DFT results

1. α-cristobalite SiO2(101) with 4.9 single silanols per nm², etch step (*O)3SiF + HF(g) → (*O)2SiF2 + *OH (HF breaking the Si-O back bond; biaxially strained by -2%), 1.57 nm² cell: r2SCAN+rVV10 (remark: charges from the smooth valence density) total QTAIM charge of the gas-derived atoms at the transition state -0.10 e, total Bader charge Q of the gas-derived atoms in the adsorbed-product structure -0.14 e